Ta6V7 (R-3m), interstitial Se by DFT-r2SCAN -> effective volume of one added selenium atom 19.4 Å³, Se-induced change in net cell magnetic moment (one atom added) 0.00 μB